| Formula | Case | Functional | Remark | Isotropic ¹⁷⁷Hf hyperfine coupling a [MHz] | Axial ¹⁷⁷Hf hyperfine coupling b (A∥ = a + 2b) [MHz] |
|---|---|---|---|---|---|
| monoclinic hafnium oxide | Mn dopant on a Hf site (Mn_Hf), charge 0, spin 3/2, about C1 symmetry, nucleus: Hf with 7 O at 2.04 to 2.22 Å, 3.1 Å from the atom with the most spin | HSE06 | hardly checked against measurements for such a metal; the isotropic part lacks core polarization | 8.30 | 0.52 |